According to r2SCAN meta-GGA, a pair made of substitutional N on the O site and substitutional Y on the Hf site in ferroelectric orthorhombic hafnium oxide (charge 0, at a 3-fold site of O, C1 symmetry, atom: the defect's N, with 1 O, 3 Hf and 1 Y as neighbours) has a largest principal self-force constant with all other atoms frozen of 26.3 eV/Å², an on-site force constant along the intermediate principal axis (all other atoms fixed) of 13.8 eV/Å² and a minimum principal value of the onsite force-constant tensor Φ_ii (all other atoms clamped) of 9.33 eV/Å².